Computed values

- orthorhombic magnesium tetraboride [Pnma, #62]: fully quasi-harmonic phonons in HSE06 (with r2SCAN's k-mesh correction) mean linear thermal expansivity at T = 300 K from fully quasi-harmonic HSE06 phonons 5.9 10⁻⁶/K